Simulation summary

Formula  Symmetry  Case  Functional  Remark  Result
Ba$_2$Pd$_4$ZnAs$_3$  P-4m2, #115  Cu replacing Pd (Cu$_{\mathrm{Pd}}$) (site 2 of 3), 1 of 16 replaced  DFT-r2SCAN  -  DOS within ~0.4 eV of E$_F$ 0.455 states/eV per atom
RbBaRhF6  F-43m  K substituting for Rb, 1 in 4  DFT-r2SCAN  -  a 8.225 angstrom; average nearest-neighbor distance at the 12-coordinate dopant site 2.873 angstrom; relative change in mean atomic volume -1.008 %
K$_2$HfTaO$_6$  Fm-3m, #225  neutral K vacancy defect (v$_{\mathrm{K}}$), supercell size: 40 atoms, reference: pure elements  rev-vdW-DF2  doubtful: it includes the strain energy of another functional's geometry  defect formation enthalpy ΔH$_f$ 4.99 eV
FeCo$_5$Ga$_6$  Immm, #71  (001) facet, 12.0 Å slab  HISS  -  computed E$_g$ 0.00 eV
Sr$_3$Zn$_3$Ga  P-1, #2  (010) facet, 11.1 Å slab  DFT-HSE06  -  computed E$_g$ 0.00 eV
K$_4$AgCl$_5$  I4, #79  (110) facet, 13.5 Å slab  PET-OMAD-S (machine-learned potential)  -  surface formation energy 0.21 J/m2
Ra$_2$CaBi$_2$  Cc, #9  Cs replacing Ra (Cs$_{\mathrm{Ra}}$) (5-fold site), 1 of 12 replaced  DFT-HSE06  doubtful: it includes the strain energy of another functional's geometry  substitutional energy 1.96 eV
Cu4Cd2Si2Te3S5  Pm  -  DFT-HSE06  -  S–neighbour distance averaged over the 4 closest atoms 2.373 angstrom; Te–neighbour distance averaged over the 4 closest atoms 2.608 angstrom
Hg2AsCl2  C2/m  neutral As vacancy (site 2 of 2), 40-atom cell, from the pure elements  MACE-MPA-0 (machine-learned potential)  -  defect formation enthalpy ΔH$_f$ 1.33 eV
Hf$_3$Fe$_2$In  P4/mmm, #123  -  DFT-PBEsol  -  softest optical mode frequency at q = 0 (negative if unstable) 53.69 cm^-1
TiCoAs  Pnma  Nb substituting for Ti, 1 in 8  DFT-PBEsol  -  substitutional energy 0.80 eV
Rb2NiS2  -  (010) film, about 11 Å thick (on the ordered crystal's own axes), with Se for the outermost S  SOGGA  -  work function 3.49 eV
Zr$_4$CuN$_2$  P2$_1$/m, #11  neutral Zr vacancy defect (v$_{\mathrm{Zr}}$) (3-fold site), supercell size: 28 atoms, reference: pure elements  N12  doubtful: it includes the strain energy of another functional's geometry  defect formation enthalpy ΔH$_f$ 4.04 eV
Y2ZnSn  P21/m  (001) surface, 7.9 Å film  r2SCAN+rVV10  -  surface formation energy 1.48 J/m2
SnPt4S10  C2/m  neutral S vacancy (site 4 of 5), 30-atom cell  r2SCAN+D3(BJ)  -  average displacement of first-nearest-neighbor atoms away from the defect site -0.024 angstrom; maximum atomic displacement in the host lattice 0.080 angstrom
HfCoSi  P4/nmm, #129  neutral Si self-interstitial (Si$_{\mathrm{i}}$), simulation box of 24 atoms  TM  -  DOS within ~0.4 eV of E$_F$ 0.542 states/eV per atom